First-principles data

Within optB88-vdW//rev-vdW-DF2, the reaction Rh(CH2CHCHCH2)(Cp)* → Rh(CH2CHCHCH2)* + (Cp)* on Rh(211) (remark: this method puts whole depositions too far uphill) is found to have a surface reaction energy ΔE, each adsorbate in its own cell of -1.20 eV.

Within RPBE//rev-vdW-DF2, the surface reaction CH3CH2OH_ads → CH3CHOH_ads + H_ads on single-crystal Cu(111) (remark: not checked against measurements) is found to have a surface reaction energy ΔE, each adsorbate in its own cell of 1.14 eV.

Within HSE06-D3(BJ)//r2SCAN+rVV10, the reaction [C4H11N]* + MoCl5 → [C4H11N]·MoCl5 at a full inhibitor layer of butylamine (bound by BuNH2 → C4H11N*; 1.7 per nm²), less one molecule per cell, on a-Si3N4 with 4.3 NH2/nm² and 4.3 NH/nm² (1.16 nm² cell) (remark: not checked against measurements; its edge-sharing tetrahedra may be unusually reactive; one patch of a glass that a learned potential made; the slab has a lower form) is found to have a ΔEr for forming the adsorbed products from the non-interacting reactants of -0.25 eV and a net reaction energy with reactants and products at infinite separation of 0.98 eV.

Within RPBE//r2SCAN+rVV10, the etch step *RuF3 + *F → RuF4(g) (the Ru is an adatom, and takes F from the terrace) on (0001) surface of ruthenium carrying 1.0 F per nm² on the terrace (1.01 nm² cell) (remark: not checked against measurements; a structure isn't fully relaxed) is found to have a reaction energy to the adsorbed products, before desorption of 0.52 eV and a ΔE_rxn with the product adsorbed in its lowest-energy form found of 0.66 eV.

the surface reaction MoO2Br2_ads → MoO2Br_ads + Br_ads on single-crystal Mo(321) was studied in rev-vdW-DF2 (remark: this method puts whole depositions too far uphill), where its surface reaction energy ΔE, each adsorbate in its own cell equals -0.60 eV.

The reaction O-MoCl2(OH)2* + H2O → O-MoCl(OH)3* + HCl (co-reactant's ligand exchange; following O-H* + MoCl5 → O-MoCl4* + HCl and then O-MoCl4* + H2O → O-MoCl3(OH)* + HCl and then O-MoCl3(OH)* + H2O → O-MoCl2(OH)2* + HCl; the grafted Mo is bonded to one O of the surface) on α-cristobalite SiO2(101) with 4.9 single Si-OH groups per nm² (1.63 nm² cell) was studied in ωB97M-V//r2SCAN+rVV10 (remark: not checked against measurements; other bonds change too), where its net reaction energy including product desorption, from separated reactants to separated products equals 0.19 eV, its reaction energy ΔE, separated reactants → adsorbed products (before desorption) equals -0.11 eV and its energy required to desorb the gaseous product equals 0.31 eV.

the reaction Zn(Me-amd)(C2H5)* → Zn(Me-amd)* + C2H5* on Ir(111) (Me-amd: N,N'-dimethylacetamidinate) was studied in RPBE//rev-vdW-DF2 (remark: this method puts whole depositions too far uphill), where its surface reaction energy ΔE, each adsorbate in its own cell equals -0.46 eV.

Within rev-vdW-DF2//r2SCAN+rVV10, the reaction H* + H* → H2(g) (recombinative desorption) at the two atoms of one dimer (Si-H and Si-H) on otherwise clean Si(001)-2×1, strained by +3.0% in its plane (2.51 nm² cell) (remark: not checked against measurements) is found to have a reaction energy ΔEr to the isolated products of 1.90 eV, a reaction energy to the adsorbed products, before desorption of 1.84 eV and an energy required to desorb the gaseous product of 0.06 eV.

The reaction O-H* + Hf(NMe2)4 → O-Hf(NMe2)3* + HNMe2 (Hf(NMe2)4 = tetrakis(dimethylamido)hafnium) at a full inhibitor layer of trichloro(propyl)silane (bound by Si(nPr)Cl3 + H* → SiC3H7Cl2* + HCl; 2.5 per nm²) on amorphous HfO2 with 6.7 OH per nm² (1.19 nm² cell) was studied in ωB97M-V//r2SCAN+rVV10 (remark: not checked against measurements; a surface atom is drawn up, over an unknown barrier; one patch of a glass that a learned potential made; other bonds change too; the separated products may be too high), where its net reaction energy with reactants and products at infinite separation equals -1.70 eV.

The reaction Cl* + H* → HCl(g) (recombinative desorption) at neighbouring atoms of two dimers in one row (Si-Cl and Si-H) on otherwise clean Si(001)-2×1 with one As atom replacing the atom at the nearest equivalent top site not bonded to the site (2.36 nm² cell) was studied in rev-vdW-DF2//r2SCAN+rVV10 (remark: not checked against measurements), where its reaction energy ΔEr to the isolated products equals 2.44 eV.

The reaction N-H* + MoF6 → N-MoF5* + HF on AlN(0001) with θ(NH2) = 0.75 and θ(NH3) = 0.25 per top-layer Al atom (1.00 nm² cell) was studied in optB88-vdW//r2SCAN+rVV10 (remark: not checked against measurements; other bonds change too; the polar slab has an unscreened field), where its ΔEr for forming the adsorbed products from the non-interacting reactants equals -1.50 eV, its net reaction energy with reactants and products at infinite separation equals -0.91 eV and its energy of desorption of the volatile product equals 0.60 eV.